| crystal | space group | system | theory | remark | result |
|---|---|---|---|---|---|
| thermal ALD of NiSi on Ni/Si-terminated NiSi(010) (axes b < a < c) from NiCl2, then SiH3CH3 | - | doses: 10 Pa for 2 s then 100 Pa for 10 s, with 5 s purges | a mean-field microkinetic model on r²SCAN+rVV10//rev-vdW-DF2 (worse than guessing on published processes) | this model missed its lab check; growth may be false or begin too cold, as the functionals may put it too far downhill; growth from the precursor alone may be false; some by-products' volatility is assumed; saturation is unsure, as dense layers rebuild the surface; unlimited, CVD-like growth from an endless supply of gas, off the film's composition, with solid C favoured; the amount may depend on the film's assumed reach | net Ni growth per cycle at 400 °C 38 atoms/nm²; net Si growth per cycle at 400 °C 76 atoms/nm² |
| gaseous Co(OAc)3 | - | name: tris(acetato)cobalt | binary-encounter-Bethe (BEB) theory on G0W0 levels//ωB97X-D3(BJ) | not checked against measurements | electron-impact total ionization cross section (TICS) at 100 eV 26.8 Å²; electron-impact total ionization cross section (TICS) at 200 eV 23.1 Å²; electron-impact total ionization cross section (TICS) at 500 eV 14.6 Å²; electron-impact total ionization cross section (TICS) at 1000 eV 9.14 Å² |
| tetragonal polymorph of HfO2 (P42/nmc) with 6.25% of its cation sites taken by Sr and 6.25% by Mo | - | stress-free, Hf28Sr2Mo2O64 SQS supercell, one configuration | DFT-PBEsol | not checked against measurements; the tetragonal cell is distorted, and is tetragonal only on average | mean optical dielectric constant 5.26 |
| Pt(111)/wz-Al0.67Sc0.33N(0001)/Pt(111) heterostructure under short-circuit conditions | - | 8 cation planes thick, ordered alloy with zigzag chains of the rarer cation, fcc Pt strained to fit the film, abrupt single-domain model, with Ru in place of the metal of the electrode's first plane at its top interface | TASK on r²SCAN+rVV10 geometries | not checked against measurements; an electrode reconstructed; such voltages were far off in lab checks, mostly with the wrong sign | built-in potential V_bi (n-type Schottky barrier at the top electrode minus that at the bottom, at D = 0) -0.37 V |
| Si3Ge (P-4m2) with a substitutional Bi concentration of 3.8×10²⁰/cm³ (3.12% of Ge lattice sites) | - | atomically ordered alloy, neutral dopants on a regular lattice, r2SCAN cell of the dopant-free crystal, SOC off | TASK on r²SCAN geometries | not checked against measurements | ΔE_C on doping, lowest sublevel of the split edge -0.164 eV; spectral weight of the lowest CBM-derived level 88 %; doping-induced energy shift of the second level from the bottom of the split CB edge manifold 0.307 eV; Bloch spectral weight of the next-to-lowest level of the split CB edge 8 % |
| a-In-Ga-O (cation ratio In:Ga = 1:1) | - | Ga atom (bonded to 5 O; 2.62 Å from the defect) at interstitial H (charge -1; as a hydroxyl; nearest metals In at 2.4 Å, Ga at 2.6 Å, In at 2.8 Å, Ga at 3.1 Å and Ga at 3.3 Å) | LAK on r²SCAN geometries | such values missed their lab check; a learned potential made the glass; metals trap two of the electrons, and in HSE06 such forms are almost never as stable as charge +1 | ⁷¹Ga NMR quadrupolar coupling parameter C_Q 28.4 MHz |
| gaseous TaH | - | name: tantalum monohydride | binary-encounter-Bethe (BEB) theory on G0W0 levels//ωB97X-D3(BJ) | not checked against measurements; a ground state's spin is unsure | electron-impact total ionization cross section (TICS) at 8 eV 0.379 Å²; electron-impact total ionization cross section (TICS) at 10 eV 1.62 Å²; electron-impact total ionization cross section (TICS) at 12 eV 2.75 Å²; electron-impact total ionization cross section (TICS) at 15 eV 4.34 Å²; electron-impact total ionization cross section (TICS) at 20 eV 6.07 Å²; electron-impact total ionization cross section (TICS) at 30 eV 7.62 Å² |
| solid Ba(C17H29)2(thf) (C17H29 has SMILES CC(C)(C)c1cc(C(C)(C)C)[c-](C(C)(C)C)c1) | - | molecular crystal, space group P21/c, 4 formula units per primitive cell | rev-vdW-DF2 | - | density 1.225 g/cc; unique-axis lattice constant 23.223 Å |
| rearranged, otherwise clean β-Si3N4(0001) slab with HF adsorbed at an areal density of 0.7 nm⁻² | - | surface area of 1.50 nm² per cell | r²SCAN+rVV10 | - | ΔE_vac vs. the unmodified surface (referenced to the potential deep in the slab) -0.20 eV |
| IGZO (InGaZnO4) | #10 | lithium–zinc complex (Li_Zn–Zn_Ga), Ga and Zn ordered in rows, charge -1, spin 1/2, about C1 symmetry, nucleus: O with 1 Li at 1.95 Å and 2 Zn at 1.97 to 2.01 Å, with the most spin | hybrid DFT (HSE06) | - | net p-electron spin within the atom's projector augmented-wave sphere 0.696 electrons |
| V_N near the SiO2/GaN interface on the polar faces of GaN | - | 3.2 Å into GaN from interface 2, N-face GaN (000-1) / SiO2, 4-fold Ga coordination | hybrid DFT (HSE06) | one site in one model; shallow levels aren't counted | equilibrium trap charge state with the Fermi level at E_v of GaN 3 e; equilibrium charge state with E_F at the conduction band edge of GaN -1 e |
| titanium mononitride (TiN) | #225 | close-packed A-type step (square microfacet) on the Ti-terminated (111) surface, unreconstructed single-height step, (112) vicinal with 6.9 Å terraces, PBEsol 2nd-most-stable edge at midpoint μ, minimum coordination 3 at Ti, surplus of 0.33 N atoms per period over bulk plus terraces | r²SCAN+rVV10 on rescaled PBEsol geometries | run without spin, though a magnetic state lies lower; such dipoles came out smaller than the few measured ones | step dipole per period along the edge (positive values lower the work function) 0.487 D |
| gaseous SiCl3(OAc) | - | name: (acetato)trichlorosilane | G0W0@ωB97X-D3(BJ)//ωB97X-D3(BJ) | - | binding energy of occupied level 7, counted from the highest, with levels of like energy grouped 13.1 eV; binding energy of occupied level 8, counted from the highest, with levels of like energy grouped 14.1 eV; binding energy of occupied level 9, counted from the highest, with levels of like energy grouped 14.4 eV; binding energy of occupied level 10, counted from the highest, with levels of like energy grouped 14.9 eV; binding energy of occupied level 11, counted from the highest, with levels of like energy grouped 15.2 eV; binding energy of occupied level 12, counted from the highest, with levels of like energy grouped 15.3 eV |
| molybdenum phosphide (MoP) | #187 | mode I cleavage on (10-10), WC structure, interlayer spacing of 1.87 Å at the cleavage plane before separation, one face P-terminated and the other Mo-terminated | DFT (r2SCAN) | r2SCAN probably overstates the clean faces' magnetism | unrelaxed separation energy at an opening displacement of 1.05 Å 3.296 J/m^2; unrelaxed separation energy at an opening displacement of 1.4 Å 4.079 J/m^2; unrelaxed separation energy at an opening displacement of 1.9 Å 4.656 J/m^2; unrelaxed separation energy at an opening displacement of 2.6 Å 4.962 J/m^2; unrelaxed separation energy at an opening displacement of 3.6 Å 5.091 J/m^2; ideal work of separation (rigid, fully separated) 5.148 J/m^2 |
| ruthenium(0001) carrying a quarter monolayer of oxygen in hcp hollows, (2×2) | - | band of the antisymmetric C-H stretch of CH3 bonded to C (2 modes per cell) at the reacting site after the step Pt(MeCp)Me3 → Pt(MeCp)Me2* + Me*, in-plane cell area of 1.0 nm² | r²SCAN+rVV10 | such values missed their lab check in r2SCAN+rVV10; the product may have lower forms | harmonic wavenumber of the lowest mode in the band 3079 1/cm; highest harmonic frequency in the band 3109 1/cm |
| acid dissociation [Hf(HPO4)(H2PO4)(OH)(H2O)3] ⇌ [Hf(HPO4)2(OH)(H2O)2]⁻ + H2O + H⁺ in aqueous solution | - | ligand, in any protonation state: phosphate | PBE0-D3(BJ)/SMD//B3LYP-D4 with 12 explicit outer waters | the same calculation in ωB97M-V/SMD missed its lab check; the method's mean absolute error on like measurements is 2.2 log units | pK_a at 25 °C 0.0 |